Calculated properties

Calculations on a pair made of a Ca-for-Al substitution and a missing N atom in w-AlN (charge +1, spin 1/2, about Cs symmetry, nucleus: Al with 3 N at 1.82 to 1.84 Å, 3.75 Å from the atom with the most spin) with PBEsol on HSE06 geometries yield a ²⁷Al quadrupolar coupling constant of 24.4 MHz and an atomic spin population (Voronoi partitioning) of 0.063 electrons.

Calculations on a pair made of a C-for-Al substitution and a Cl-for-O substitution in α-Al2O3 (R-3c, No. 167) (charge +1, spin 1/2, about C1 symmetry, nucleus: Al with 6 O at 1.83 to 1.97 Å, 2.71 Å from the atom with the most spin) with r2SCAN on HSE06 geometries yield a ²⁷Al quadrupolar coupling constant of 2.04 MHz and an atomic spin population (Voronoi partitioning) of 0.010 electrons.